Calculated properties

bare Mo(110) surface, tricarbonyl(cycloheptatriene)molybdenum adsorbed on a full inhibitor layer of (dimethylamino)trimethylsilane (bound by SiMe3(NMe2) → SiC5H14N* + ½ H2; 2.0 per nm²), less one molecule per cell,, 1.54 nm² cell by r2SCAN+rVV10 (remark: the adsorbed molecule has taken so much charge that it has all but reacted) → minimum interatomic distance between C of the adsorbed molecule and Mo of the substrate surface 2.01 angstrom, vertical distance of the precursor's Mo above the undisturbed layer's highest heavy atom -2.5 angstrom, Bader charge of the adsorbate -3.45 e